Simulation summary

Within r²SCAN, an O vacancy near the o-HfO2(100)/a-SiO2 interface (d = 5.9 Å from interface 2 into a-SiO2, local coordination 2 × Si) (remark: one site in one model; shallow levels aren't counted) is found to have a lowest-energy charge state with the Fermi level at the valence-band maximum of orthorhombic HfO2 of 2 e and a stable charge state with the Fermi level at the CBM of orthorhombic HfO2 of 0.00 e.